Simulation summary

## polar orthorhombic (Pca21) HfO2 with Gd on 6.25% of the cation sites and compensating vacancies on 1.56% of the O sites, (111) film at -1% biaxial strain, one quasi-random Hf30Gd2O63 cell
DFT-LDA results
remark: not checked against measurements
average low-frequency dielectric constant at constant strain: 20.8
film k value (static, out-of-plane, fixed strain): 21.3
mean optical dielectric constant: 5.11
static dielectric tensor component ε11 at fixed strain, with 1 along the long axis a: 18.5
ε22^S (static): 22.5
εc at fixed strain (static, polar axis): 21.5

## polar orthorhombic (Pca21) HfO₂ with Be on 3.12% of the cation sites and compensating vacancies on 1.56% of the O sites, (001) film, equibiaxial strain 0%, one SQS realization, cell contents Hf₃₁BeO₆₃
r2SCAN meta-GGA results
remark: not checked against measurements
average low-frequency dielectric constant at constant strain: 21.7
film k value (static, out-of-plane, fixed strain): 22.7
mean optical dielectric constant: 4.63
static dielectric tensor component ε11 at fixed strain, with 1 along the long axis a: 18.9
ε22^S (static): 23.5
εc at fixed strain (static, polar axis): 22.7

## monoclinic (P21/c) Hf0.5Zr0.5O2 with Cr on 6.25% of the cation sites and compensating vacancies on 1.56% of the O sites, stress-free, one quasi-random Hf15Zr15Cr2O63 cell
r2SCAN meta-GGA results
average low-frequency dielectric constant at constant strain: 18.5
smallest principal static relative permittivity, strain-clamped: 15.6
intermediate principal static dielectric constant (strain-clamped): 19.1
largest principal static εr at constant strain: 20.9

## polar orthorhombic (space group No. 29) ZrO₂ co-substituted with Ga (3.12% of cation sites) and Sc (3.12% of cation sites) plus compensating O-site vacancies (1.56% of O sites), unstressed, disorder represented by a single Zr₃₀GaScO₆₃ quasirandom cell
DFT-LDA results
average low-frequency dielectric constant at constant strain: 25.6
static dielectric tensor component ε11 at fixed strain, with 1 along the long axis a: 21.5
ε22^S (static): 26.3
εc at fixed strain (static, polar axis): 29.0

## polar orthorhombic (Pca21) ZrO2 with Se on 1.56% of the anion sites, stress-free, Zr32O63Se cell
r2SCAN+rVV10 results
average low-frequency dielectric constant at constant strain: 25.8
static dielectric tensor component ε11 at fixed strain, with 1 along the long axis a: 22.3
ε22^S (static): 27.8
εc at fixed strain (static, polar axis): 27.5

## polar orthorhombic (Pca21) Hf₀.₅Zr₀.₅O₂ with Pb on 6.25% of the cation sites and compensating vacancies on 3.12% of the O sites, unstressed, disorder represented by a single Hf₁₅Zr₁₅Pb₂O₆₂ quasirandom cell
HSE06 hybrid DFT results
average low-frequency dielectric constant at constant strain: 23.9
static dielectric tensor component ε11 at fixed strain, with 1 along the long axis a: 21.7
ε22^S (static): 24.3
εc at fixed strain (static, polar axis): 25.6

## tetragonal P42/nmc ZrO₂ with Ce substituting 12.5% of the cations, coherent with the (001) plane of the polar phase at -2% biaxial strain, in its own most stable orientation, one SQS supercell (Zr₂₈Ce₄O₆₄)
DFT-LDA results
remark: the same calculation in r2SCAN+rVV10 missed its lab check
average low-frequency dielectric constant at constant strain: 35.9
out-of-plane static dielectric constant at fixed strain, with the fourfold axis along the film normal: 23.5
smallest principal static relative permittivity, strain-clamped: 23.5
intermediate principal static dielectric constant (strain-clamped): 40.3
largest principal static εr at constant strain: 44.0

## tetragonal (P42/nmc) Hf0.5Zr0.5O2 with Y on 12.5% of the cation sites, Ce on 6.25% of the cation sites and compensating vacancies on 3.12% of the O sites, stress-free, one quasi-random Hf13Zr13Y4Ce2O62 cell
DFT (PBEsol) results
remark: the same calculation in r2SCAN+rVV10 missed its lab check; the tetragonal cell is distorted, and is tetragonal only on average; nearer to cubic than to tetragonal
average low-frequency dielectric constant at constant strain: 29.2
smallest principal static relative permittivity, strain-clamped: 27.4
intermediate principal static dielectric constant (strain-clamped): 29.1
largest principal static εr at constant strain: 31.2

## polar o-phase of ZrO₂ (Pca2₁), -2% biaxial strain in the (111) plane of the film
r2SCAN+rVV10 results
remark: not checked against measurements
average low-frequency dielectric constant at constant strain: 23.8
film k value (static, out-of-plane, fixed strain): 25.0
mean optical dielectric constant: 5.07
static dielectric tensor component ε11 at fixed strain, with 1 along the long axis a: 20.4
ε22^S (static): 25.0
εc at fixed strain (static, polar axis): 26.1

## anatase TiO2, (001) film at +1% biaxial strain, space group I41/amd, the ideal anatase cell's axes a ≤ b, single domain at 0 K and fixed strain
r2SCAN+rVV10 with PBEsol's Born charges and ε∞ results
remark: this method missed its lab check
average static dielectric constant: 59.2
static εr perpendicular to the film surface: 27.3
static κ along the a axis: 75.1
static dielectric tensor component εbb: 75.1
static permittivity parallel to the c axis: 27.3

## monoclinic P21/c ZrO₂ doped with 9.38% Ce on the cation sites, unstressed, disorder represented by a single Zr₂₉Ce₃O₆₄ quasirandom cell
DFT (PBEsol) results
average low-frequency dielectric constant at constant strain: 21.9
smallest principal static relative permittivity, strain-clamped: 18.4
intermediate principal static dielectric constant (strain-clamped): 22.5
largest principal static εr at constant strain: 24.6

## HfO₂:Gd,Nb (6.25 and 6.25 cat%, respectively) in the monoclinic P21/c phase, unstressed, disorder represented by a single Hf₂₈Gd₂Nb₂O₆₄ quasirandom cell
DFT-LDA results
average low-frequency dielectric constant at constant strain: 18.5
smallest principal static relative permittivity, strain-clamped: 14.8
intermediate principal static dielectric constant (strain-clamped): 19.3
largest principal static εr at constant strain: 21.3

## rutile TiO2, (111) film strained 25% of the way to the lattice of MoO2, space group C2/c, the ideal rutile cell's axes a ≤ b, single domain at 0 K and fixed strain
DFT (PBEsol) results
remark: the same calculation in r2SCAN+rVV10 missed its lab check; undoped rutile TiO2 comes out much too soft
average static dielectric constant: 300
static εr perpendicular to the film surface: 360
static κ along the a axis: 185
static dielectric tensor component εbb: 185
static permittivity parallel to the c axis: 530

## Ta/N co-substituted polar orthorhombic HfO₂, Ta at 12.5% of the cation sublattice and N at 6.25% of the anion sublattice, unstressed, disorder represented by a single Hf₂₈Ta₄O₆₀N₄ quasirandom cell
r2SCAN meta-GGA results
average low-frequency dielectric constant at constant strain: 23.5
static dielectric tensor component ε11 at fixed strain, with 1 along the long axis a: 20.7
ε22^S (static): 24.9
εc at fixed strain (static, polar axis): 24.8

## HfO₂ (polar orthorhombic, Pca2_1) with La on 6.25% of cation sites and O-site vacancies of which 1.56% of O sites are compensating and 1.56% uncompensated, unstressed, disorder represented by a single Hf₃₀La₂O₆₂ quasirandom cell
DFT (PBEsol) results
remark: not checked against measurements; the gap is narrow, which makes responses unsure
average low-frequency dielectric constant at constant strain: 24.9
mean optical dielectric constant: 6.11
static dielectric tensor component ε11 at fixed strain, with 1 along the long axis a: 22.2
ε22^S (static): 27.3
εc at fixed strain (static, polar axis): 25.4

## polar o-phase of HfO₂ (Pca2₁), -1% biaxial strain in the (001) plane of the film
r2SCAN meta-GGA results
remark: not checked against measurements
average low-frequency dielectric constant at constant strain: 20.7
film k value (static, out-of-plane, fixed strain): 21.3
mean optical dielectric constant: 4.72
static dielectric tensor component ε11 at fixed strain, with 1 along the long axis a: 18.5
ε22^S (static): 22.3
εc at fixed strain (static, polar axis): 21.3

## polar orthorhombic (Pca21) Hf₀.₅Zr₀.₅O₂ with La on 6.25% of the cation sites and compensating vacancies on 1.56% of the O sites, (001) film, equibiaxial strain -2%, one SQS realization, cell contents Hf₁₅Zr₁₅La₂O₆₃
r2SCAN meta-GGA results
remark: not checked against measurements
average low-frequency dielectric constant at constant strain: 23.7
film k value (static, out-of-plane, fixed strain): 27.7
mean optical dielectric constant: 4.85
static dielectric tensor component ε11 at fixed strain, with 1 along the long axis a: 20.2
ε22^S (static): 23.2
εc at fixed strain (static, polar axis): 27.7

## Be-substituted rocksalt MgO (1 Be_Mg per 16-f.u. cell), (111) film clamped to the lattice of VN, space group Cm, pseudocubic axes a ≤ b ≤ c, single domain at 0 K and fixed strain
r2SCAN+rVV10 with PBEsol's Born charges and ε∞ results
remark: this method missed its lab check; r2SCAN+rVV10 misses the rise in permittivity seen in real (Be,Mg)O films
average static dielectric constant: 9.32
static εr perpendicular to the film surface: 9.89
static κ along the a axis: 9.24
static dielectric tensor component εbb: 9.24
static permittivity parallel to the c axis: 9.48

## perovskite-type SrTiO₃/SrHfO₃ superlattice with (111) interfaces, P21/c symmetry, 1/3 cation layers per period, zero-stress geometry, a ≤ b ≤ c in pseudocubic notation, single-domain state at constant strain and 0 K
DFT (PBEsol) results
remark: not checked against measurements; omits the quantum motion that keeps real SrTiO3 non-polar
average static dielectric constant: 45.0
out-of-plane static dielectric constant: 40.3
static κ along the a axis: 45.7
static dielectric tensor component εbb: 44.7
static permittivity parallel to the c axis: 44.7

## polar orthorhombic (Pca21) Hf₀.₅Zr₀.₅O₂ with Mg on 3.12% of the cation sites and compensating vacancies on 1.56% of the O sites, (001) film, equibiaxial strain +2%, one SQS realization, cell contents Zr₁₆Hf₁₅MgO₆₃
r2SCAN meta-GGA results
remark: not checked against measurements
average low-frequency dielectric constant at constant strain: 26.1
film k value (static, out-of-plane, fixed strain): 27.5
mean optical dielectric constant: 4.78
static dielectric tensor component ε11 at fixed strain, with 1 along the long axis a: 21.2
ε22^S (static): 29.8
εc at fixed strain (static, polar axis): 27.5

## ZrO₂:Al,Ta (6.25 and 6.25 cat%, respectively) in the monoclinic P21/c phase, coherent with the (001) plane of the polar phase at +2% biaxial strain, in its own most stable orientation, one SQS supercell (Zr₂₈Al₂Ta₂O₆₄)
DFT-LDA results
remark: not checked against measurements
average low-frequency dielectric constant at constant strain: 19.6
low-frequency clamped dielectric constant normal to the film, long and twofold axes in-plane: 22.1
mean optical dielectric constant: 5.24
smallest principal static relative permittivity, strain-clamped: 16.6
intermediate principal static dielectric constant (strain-clamped): 20.1
largest principal static εr at constant strain: 22.1

## monoclinic HfO₂ of space group P21/c doped with Ta at a 3.12% cation-site fraction and N at a 1.56% anion-site fraction, unstressed, disorder represented by a single Hf₃₁TaO₆₃N quasirandom cell
DFT (PBEsol) results
average low-frequency dielectric constant at constant strain: 18.6
smallest principal static relative permittivity, strain-clamped: 15.1
intermediate principal static dielectric constant (strain-clamped): 19.4
largest principal static εr at constant strain: 21.2

## KNbO₃ with the perovskite structure, (001) film at +2% biaxial strain, space group Amm2, pseudocubic axes a ≤ b, single domain at 0 K and fixed strain
DFT (PBEsol) results
remark: the same calculation in r2SCAN+rVV10 missed its lab check; the cell is polar, so this may be a frozen ferroelectric's response
average static dielectric constant: 47.4
static εr perpendicular to the film surface: 101
static κ along the a axis: 20.5
static dielectric tensor component εbb: 20.6
static permittivity parallel to the c axis: 101

## SrTiO₃ in the perovskite structure with 1 In and 1 F substituting for Ti and O, respectively, per 4 f.u., most favorable arrangement found, cell and ions relaxed, space group P1, pseudo-cubic axes with a ≤ b ≤ c, monodomain fixed-strain response at 0 K
r2SCAN+rVV10 with PBEsol's Born charges and ε∞ results
remark: this method missed its lab check; a very soft mode makes the permittivity uncertain along one axis; the cell is polar, so this may be a frozen ferroelectric's response; omits the quantum motion that keeps real SrTiO3 non-polar
average static dielectric constant: 67.0
static κ along the a axis: 108
static dielectric tensor component εbb: 50.5
static permittivity parallel to the c axis: 42.5

## polar orthorhombic (Pca21) HfO₂ with Nd on 6.25% of the cation sites and compensating vacancies on 1.56% of the O sites, (111) film, equibiaxial strain -2%, one SQS realization, cell contents Hf₃₀Nd₂O₆₃
r2SCAN meta-GGA results
remark: not checked against measurements
average low-frequency dielectric constant at constant strain: 21.6
film k value (static, out-of-plane, fixed strain): 23.6
mean optical dielectric constant: 4.67
static dielectric tensor component ε11 at fixed strain, with 1 along the long axis a: 19.0
ε22^S (static): 22.6
εc at fixed strain (static, polar axis): 23.2

## Mg-substituted m-phase Hf₀.₅Zr₀.₅O₂ (P21/c) with a Mg cation fraction of 6.25% and a compensating O-vacancy fraction of 3.12%, coherent with the (111) plane of the polar phase at 0% biaxial strain, in its own most stable orientation, one SQS supercell (Hf₁₅Zr₁₅Mg₂O₆₂)
r2SCAN+rVV10 results
remark: not checked against measurements; the monoclinic phase is strongly distorted
average low-frequency dielectric constant at constant strain: 28.6
εzz(0) at fixed strain, z along the film normal, long axis ≈55° and twofold axis ≈55° from z, z within its acute angle: 24.9
mean optical dielectric constant: 4.62
smallest principal static relative permittivity, strain-clamped: 17.8
intermediate principal static dielectric constant (strain-clamped): 26.0
largest principal static εr at constant strain: 42.1

## Sr-substituted m-phase Hf₀.₅Zr₀.₅O₂ (P21/c) with a Sr cation fraction of 6.25% and a compensating O-vacancy fraction of 3.12%, coherent with the (111) plane of the polar phase at 0% biaxial strain, in its own most stable orientation, one SQS supercell (Hf₁₅Zr₁₅Sr₂O₆₂)
r2SCAN meta-GGA results
remark: not checked against measurements; the monoclinic phase is strongly distorted
average low-frequency dielectric constant at constant strain: 22.7
εzz(0) at fixed strain, z along the film normal, long axis ≈55° and twofold axis ≈55° from z, z within its acute angle: 20.9
mean optical dielectric constant: 4.57
smallest principal static relative permittivity, strain-clamped: 17.3
intermediate principal static dielectric constant (strain-clamped): 22.5
largest principal static εr at constant strain: 28.5

## Sr-substituted m-phase Hf₀.₅Zr₀.₅O₂ (P21/c) with a Sr cation fraction of 3.12% and a compensating O-vacancy fraction of 1.56%, coherent with the (111) plane of the polar phase at 0% biaxial strain, in its own most stable orientation, one SQS supercell (Zr₁₆Hf₁₅SrO₆₃)
DFT (PBEsol) results
remark: not checked against measurements; the monoclinic phase is strongly distorted
average low-frequency dielectric constant at constant strain: 27.7
εzz(0) at fixed strain, z along the film normal, long axis ≈55° and twofold axis ≈55° from z, z within its acute angle: 23.5
mean optical dielectric constant: 5.06
smallest principal static relative permittivity, strain-clamped: 17.6
intermediate principal static dielectric constant (strain-clamped): 24.8
largest principal static εr at constant strain: 40.6

## Te-alloyed polar Pca2₁ HfO₂ with Te on 3.12% of cation sites, unstressed, disorder represented by a single Hf₃₁TeO₆₄ quasirandom cell
r2SCAN+rVV10 results
average low-frequency dielectric constant at constant strain: 21.8
static dielectric tensor component ε11 at fixed strain, with 1 along the long axis a: 20.0
ε22^S (static): 23.6
εc at fixed strain (static, polar axis): 21.7

## ZrO₂:Sc,Nb (3.12 and 3.12 cat%, respectively) in the monoclinic P21/c phase, unstressed, disorder represented by a single Zr₃₀ScNbO₆₄ quasirandom cell
DFT-LDA results
average low-frequency dielectric constant at constant strain: 19.8
smallest principal static relative permittivity, strain-clamped: 16.1
intermediate principal static dielectric constant (strain-clamped): 20.7
largest principal static εr at constant strain: 22.7

## Sr-substituted m-phase HfO₂ (P21/c) with a Sr cation fraction of 3.12% and a compensating O-vacancy fraction of 1.56%, coherent with the (001) plane of the polar phase at +2% biaxial strain, in its own most stable orientation, one SQS supercell (Hf₃₁SrO₆₃)
DFT (PBEsol) results
remark: not checked against measurements
average low-frequency dielectric constant at constant strain: 18.3
low-frequency clamped dielectric constant normal to the film, long and twofold axes in-plane: 20.7
mean optical dielectric constant: 4.88
smallest principal static relative permittivity, strain-clamped: 15.5
intermediate principal static dielectric constant (strain-clamped): 18.6
largest principal static εr at constant strain: 20.7

## Al-doped tetragonal (P42/nmc) ZrO₂ with Al on 6.25% of cation sites and compensating vacancies on 1.56% of O sites, coherent with the (111) plane of the polar phase at 0% biaxial strain, in its own most stable orientation, one SQS supercell (Zr₃₀Al₂O₆₃)
DFT (PBEsol) results
remark: the same calculation in r2SCAN+rVV10 missed its lab check
average low-frequency dielectric constant at constant strain: 44.0
static κ normal to the film at fixed strain, fourfold axis about 55° off the film normal: 38.0
smallest principal static relative permittivity, strain-clamped: 20.4
intermediate principal static dielectric constant (strain-clamped): 48.0
largest principal static εr at constant strain: 63.8